Formula; Symmetry; Case; Method; Remark; Result; experiment
GeIn₂O₆Zn; C2/m, no. 12; neutral zinc vacancy, 40-atom supercell, referenced to the pure elements; OFR2; doubtful: it includes the strain energy of another functional's geometry; defect formation enthalpy ΔHf 5.01 eV; -
KSTl; Pnma, no. 62; -; optB88-vdW; doubtful: it relaxed to a cell whose proportions differ from the given one's by over 8%; CBM effective mass 0.45 mₑ; -
BaGePd₂ (112̄0) surface; P6₃/mmc, no. 194; slab thickness = 10.9 Å; r²SCAN; doubtful; density of electronic states g(E) within roughly 0.2 eV on either side of the Fermi level 0.660 states/eV per atom; -
In₂Mg₆N (111) surface; Fm3̄m, no. 225; slab thickness = 5.1 Å; LDA; -; computed energy gap 0.00 eV; -
CdHg₆SeTe₆; Imm2, no. 44; neutral selenium-on-mercury antisite (site 3 of 3), 28-atom supercell, referenced to the pure elements; HSE06; doubtful: it includes the strain energy of another functional's geometry; defect formation enthalpy ΔHf 1.69 eV; -
Ca2MnPd9; P4/mmm; neutral Pd vacancy (site 3 of 4), 24-atom cell, from the pure elements; SOGGA11; doubtful: it includes the strain energy of another functional's geometry; defect formation enthalpy ΔHf 0.79 eV; -
Co₂MnNi₅; Fmm2, no. 42; -; r²SCAN; -; "cell parameter a 4.946 Å; lattice parameter b 8.159 Å; c lattice constant 8.692 Å; density 8.830 g/cc; average nearest-neighbor distance 2.454 Å; average nearest-neighbor distance around Ni (CN = 12) 2.492 Å"; -
Ta2WMoP4; P-6m2; Nb substituting for Ta, 1 in 8; HISS; -; density of electronic states g(E) within roughly 0.4 eV on either side of the Fermi level 0.340 states/eV per atom; -
Au₂Nb₃; I4/mmm, no. 139; -; vdW-DF; -; density of electronic states g(E) within roughly 0.4 eV on either side of the Fermi level 0.654 states/eV per atom; -
NbSeSi; P4/nmm, no. 129; gallium at the silicon position, on 1 of 8 sublattice sites; rVV10; -; density of electronic states g(E) within roughly 0.4 eV on either side of the Fermi level 0.449 states/eV per atom; -
C₂HfN₂Ti₃; P4mm, no. 99; manganese at the titanium position (site 1 of 3), on 1 of 12 sublattice sites; PBEsol+DMFT; -; "highest long-lived on-site d-electron moment in the paramagnetic (PM) phase 4.198 μB; largest equal-time local magnetic moment of any d shell 4.284 μB"; -
filled skutterudite BaOs₄Sb₁₂; -; neutral antimony vacancy, 34-atom supercell, referenced to the pure elements; SCAN+rVV10; doubtful: it includes the strain energy of another functional's geometry; defect formation enthalpy ΔHf 2.95 eV; -
HfS₄Se₂Sn₂; C2/m, no. 12; -; r²SCAN+D3(BJ); -; "cell parameter a 19.22 Å; lattice parameter b 3.699 Å; c lattice constant 6.083 Å; density 5.394 g/cc; average nearest-neighbor distance 2.594 Å; ∠(a, c) of the conventional cell 91.33 deg"; -
LaOSn (100) surface; P4/nmm, no. 129; slab thickness = 4.0 Å; HSEsol; -; computed energy gap 0.00 eV; -
Sn₃Ti₅; P6₃/mcm, no. 193; tantalum at the titanium position (15-fold site), on 1 of 20 sublattice sites; GGA-PBEsol; -; substitution energy E_sub 0.84 eV; -
Al₂Po₄Sr; I422, no. 97; -; PET-MAD-S 1.6 (machine-learned potential); -; cell volume per atom 36.3 Å3/atom; -
cotunnite HfO₂; Pnma, no. 62; -; HSE06; -; E_form -3.51 eV atom⁻¹; HfO2 (phase not stated): formation enthalpy -273.6 kcal/mol (298.15 K, combustion calorimetry)
Pb₄SnTe₅; Immm, no. 71; -; r²SCAN; -; computed Eg^dir 0.794 eV; Pb0.8Sn0.2Te (alloy, Fm-3m): band gap 0.21 eV (300 K, p-type, near-surface region, from extrapolation of capacitance curve, electrolyte capacitance-voltage)
Pd2O3; Cmmm; -; GGA-PBEsol; -; density of electronic states g(E) within roughly 0.4 eV on either side of the Fermi level 0.353 states/eV per atom; -
Cl₄OS₃U₂; R3m, no. 160; -; HSE06+D3(BJ); doubtful: the cell and its end members may not have kept one structure; alloy formation enthalpy from the R3̄m parent compounds UO₂Cl₂ and US₂Cl₂ 11.52 meV/atom; -
Ca₂CuLa (110) surface; P4mm, no. 99; slab thickness = 10.2 Å; LDA; -; density of electronic states g(E) within roughly 0.2 eV on either side of the Fermi level 1.267 states/eV per atom; -
Cs₂H₂SSe; P1, no. 1; neutral hydrogen vacancy (next to 1 S), 36-atom supercell; PBEsol+D3(BJ); -; total magnetization of the cell 1 μB; -
Mg₂O₆SbSc; R3, no. 146; neutral scandium vacancy, 40-atom supercell; GGA-PBEsol; -; "computed widest band gap in the vicinity of the Fermi level 3.211 eV; computed energy gap between occupied and unoccupied states 0.050 eV"; -
Ni₁₂WZn₃; P4/mmm, no. 123; cobalt at the nickel position (site 4 of 5), doped with 8.33% cobalt; AM05; -; "density of electronic states g(E) within roughly 0.4 eV on either side of the Fermi level 1.097 states/eV per atom; spin polarization ratio near the Fermi energy -33.49 %; total magnetization of the cell 3.309 μB; largest on-site spin moment 0.565 μB"; -